Computed values

[r²SCAN+rVV10] SrTeSe2 (Pmn2_1): splitting of the top two valence bands = 0.33 eV
[r²SCAN+rVV10] In5Se5Br (Pmn2_1): splitting of the top two valence bands = 0.33 eV
[r²SCAN] Na2Cd3(P2O7)2 (P-1): splitting of the top two valence bands = 0.01 eV
[r²SCAN] strontium magnesium hydride Sr2MgH6 (P-3m1): splitting of the top two valence bands = 0.29 eV
[r²SCAN+rVV10] Ba2CaPo3 (P-3m1): splitting of the top two valence bands = 0.00 eV
[r²SCAN] NaLi3(NO3)4 (R32): splitting of the top two valence bands = 0.22 eV
[r²SCAN] BaSr2(PO4)2 (R-3m): splitting of the top two valence bands = 0.00 eV
[r²SCAN] Rb2KInF6 (P21/c): splitting of the top two valence bands = 0.00 eV